{"formula": "NdGdS3", "sg": "Cmcm", "xc": "r2SCAN meta-GGA", "net moment without the 4f moments of Nd [μB per formula unit]": 7, "magnetisation without the 4f moments of Nd [T]": 0.67}